Calculated properties

| Formula | Case | Method | Average Si–host bond length in the topmost atomic layer [Å] | Bond length averaged over all bonds from a second-atomic-layer Si atom to the host lattice [Å] | Average bond distance ⟨r⟩ to the surrounding host atoms for Si in the third atomic plane [Å] | Mean Si–host nearest-neighbor distance in the fourth atomic layer [Å] | Mean distance from silicon in the sixth atomic layer to its bonded host neighbours [Å] |
|---|---|---|---|---|---|---|---|
| clean GaP(110) surface | neutral Si atom on Ga's site, 1.25 nm² cell | r2SCAN+rVV10 | 2.26 | 2.28 | 2.28 | 2.29 | 2.29 |